Crystal & Case & Theory & Remark & Result \\
\hline
reaction Ir(MeCp)(cod)* → Ir(cyclo[CCH2CH2CHCHCH2CH2CH])(MeCp)* + H* on Ir(100) & cod: 1,5-cyclooctadiene & harmonic transition-state theory on optB88-vdW//rev-vdW-DF2 & the same calculation in rev-vdW-DF2 missed its lab check on barriers & log10 of the forward rate constant in s⁻¹ at 200 °C 7.9; log10 of the forward rate constant in s⁻¹ at 300 °C 8.8; log10 of the forward rate constant in s⁻¹ at 400 °C 9.5; log₁₀ of the surface reaction probability per collision from the gas phase at 300 °C 0.0 \\
elementary step (CH₃)₃CNH₂* → (CH₃)₃CNH* + H* on (CH₃)₃CN-covered Mo(110) with 2.9 preadsorbed (CH₃)₃CN per nm² & 1.75 nm² cell & harmonic transition-state theory on optB88-vdW//rev-vdW-DF2 & the same calculation in rev-vdW-DF2 missed its lab check on clean surfaces' barriers; may be too fast, as any rise to the separated fragments isn't counted & log10 of the forward rate constant in s⁻¹ at 200 °C 5.3; log10 of the forward rate constant in s⁻¹ at 300 °C 6.6; log10 of the forward rate constant in s⁻¹ at 400 °C 7.6; decadic logarithm of the reactive sticking coefficient at 300 °C in the absence of blocking by the layer -6.8 \\
the reaction cyclo[CH2CH2CHCHCH2CHCHCH]* → cyclo[CH2CHCHCH2CHCHCHCH]* + H* on Rh(100) & - & harmonic transition-state theory on optB88-vdW//rev-vdW-DF2 & the same calculation in rev-vdW-DF2 missed its lab check on barriers & log10 of the forward rate constant in s⁻¹ at 200 °C 10.0; log10 of the forward rate constant in s⁻¹ at 300 °C 10.4; log10 of the forward rate constant in s⁻¹ at 400 °C 10.7; common logarithm of the rate constant of the back reaction in s⁻¹ per site, at 300 °C and unit coverages 4.6 \\
SiCl₃–H bond-breaking step SiHCl₃* → SiCl₃* + H* on Ni-terminated δ-Ni₂Si(100) (b < a < c) with 13.4 Si nm⁻² preadsorbed & 1.05 nm² cell & harmonic transition-state theory on rev-vdW-DF2 & this method missed its lab check on clean surfaces' barriers; the surface itself rearranges & log10 of the forward rate constant in s⁻¹ at 200 °C 6.9; log10 of the forward rate constant in s⁻¹ at 300 °C 7.8; log10 of the forward rate constant in s⁻¹ at 400 °C 8.4; common logarithm of the rate constant of the back reaction in s⁻¹ per site, at 300 °C and unit coverages -3.0; log₁₀ of the surface reaction probability per collision from the gas phase at 300 °C -4.3 \\